Computed values

r2SCAN+rVV10 gives Cs2NdTbTe4 in P-3m1 an electron mass (in the ab plane) of 0.43 m_e and an electron mass (along c) of 0.80 m_e.
r2SCAN+rVV10 predicts that Tl2RuBr6 in C2/m has a formation energy of -0.68 eV per atom.
r²SCAN gives intermetallic ZrZnAl in P6_3/mmc, #194 a reflectance (450 nm) of 42 %, a reflectance (550 nm) of 47 %, a reflectance (633 nm) of 50 % and a reflectance (650 nm) of 51 %.
r²SCAN predicts that Mg2ZnN2 in I4/mmm has a distance to the next valence band of 0.00 eV.
r2SCAN with spin–orbit coupling predicts that Ag2BaGeSe4 in I222, #23 has a valence spin splitting of 1 meV, a valence spin splitting coefficient α of 0.06 eV Å, a conduction spin splitting of 1 meV and a conduction spin splitting coefficient α of 0.06 eV Å.
HSE predicts that BaCd2As2O8 in R-3, #148 has a theoretical least direct gap of 3.80 eV and a theoretical band gap with spin-orbit coupling of 3.78 eV.
r²SCAN gives CaLa2Pd4Ge3 in P-4m2 a unscreened plasma energy of free electrons of 3.54 eV, a least unscreened plasma energy over polarisations of 2.88 eV, a lowest plasmon of 12.71 eV, a plasmonic quality −ε1/ε2 at 633 nm of 0.03, a sunlight absorbed by an opaque piece of 47 % and a daylight through a 10 nm film of 36 %.
r²SCAN predicts that intermetallic TaNb2Zn in P4/mmm, #123 has a mean Bader charge (Ta) of -0.06 e, a mean Bader charge (Nb) of 0.37 e and a mean Bader charge (Zn) of -0.69 e.